First-principles data

PBE against the same structure predicts that scandium platinum silicide (ScPtSi) in P-62m, hexagonal (compare: structure) has a PBE energy relative to the lower-energy structure reported in the trial of 43 meV/atom.